Computed values

AuIn (P4/mmm) / revPBE+D3(BJ) / electronic density of states near the Fermi level (within about 0.2 eV) 0.281 states/eV per atom / average Fermi velocity 12.38 10⁵ m/s